Simulation summary

an interstitial N2 molecule in amorphous InGaZnO4 of low density (5.53 g/cm³), Fermi level at the conduction band minimum, against N2 gas by HSE06 (remark: a learned potential made the glass; not checked against measurements; without dispersion) => std. dev. of E_form over sites bordering voids at charge 0 0.43 eV